Computed values

At the r²SCAN+rVV10 level, a Cl atom (bonded to H, and to Al of the surface; donating an H bond to F) of intact adsorbed HCl on AlN(0001) with 0.75 F per top-layer Al atom (surface coverage 1.00 nm⁻²) (remark: the slab has an unscreened polarization field; at best metastable, as a reacted form is lower; a bond of the surface opens) shows a length of the Cl–H bond of 1.41 Å, a bond length between adsorbate Cl and surface Al of 2.31 Å, a r(H···F) as hydrogen-bond donor of 1.35 Å and a height z (z = 0 at the top heavy atom of the adsorbate-free surface) of 0.5 Å.